Q: What does LAK on r2SCAN geometries give for an In atom (neighbours O at 2.05, 2.10, 2.12, 2.15 and 2.25 Å; nearest metal Ga at 3.02 Å; 2.12 Å from the defect) at an O vacancy (charge +2; the missing O was bonded to 1 In, 1 Ga and 2 Zn; nearest metals Ga at 1.9 Å, In at 2.1 Å, Zn at 2.5 Å, Zn at 2.5 Å and In at 3.7 Å) in amorphous InGaZnO4 (cooled at 3 K/ps) (remark: such values missed their lab check, which had only other elements; a learned potential made the glass)?
A: The quadrupole coupling C_Q of ¹¹⁵In is -112 MHz and the field-gradient asymmetry η is 0.41.